Calculated properties

r2SCAN+D3(BJ) predicts that CdGeNSb (P3m1, trigonal) has a computed energy gap of 0.00 eV. SCAN predicts that GaInS<sub>2</sub> (P6<sub>3</sub>mc, hexagonal) (under biaxial strain of +3% in the (0001) plane) has a computed energy gap of 0.79 eV. GW (G0W0 from PBEsol) predicts that BiSbSeTe<sub>2</sub> (R3m, rhombohedral) (under biaxial strain of +1.5% in the (0001) plane) (remark: doubtful: the gap is so narrow that the bands may be crossed or inverted) has a computed energy gap of 0.04 eV. LAK gives ZrHfCN (R3m, rhombohedral) a computed energy gap of 0.00 eV. HSE06@PBE gives BaCdSbF (P4/nmm) a computed energy gap of 0.84 eV. LDA+U gives BiFeO3 (R3m) (at 16 GPa) a computed energy gap of 0.00 eV. LAK predicts that MoTi<sub>2</sub>N<sub>3</sub> (Immm, orthorhombic) (at a pressure of 8 GPa) has a computed energy gap of 0.00 eV. HSE06@PBE predicts that ZnGe<sub>2</sub>HfO<sub>5</sub> (P3m1, trigonal) (remark: doubtful: the step to a band edge, which was taken from another method's bands, may not hold here) has a computed energy gap of 1.93 eV.